1. FeAlCrO4 [P4122, #91]: r²SCAN average volume per atom 10.0 Å^3/atom
2. Pr7O8Te2 [I4mm]: r²SCAN+D4 average volume per atom 22.0 Å^3/atom
3. LiGa3O2N2 [Pmc21, #26]: HSE06 average volume per atom 11.1 Å^3/atom
4. Pa3Si [Pm-3m, #221]: r²SCAN average volume per atom 21.9 Å^3/atom